compound & system & method & computed Kane energy E$_P$ of the lowest direct interband transition [eV] \\
\hline
Rb2AgInCl6 double perovskite & gap: HSE06, wavelength: 589, thickness: 500 & r²SCAN+rVV10 & 0.00 \\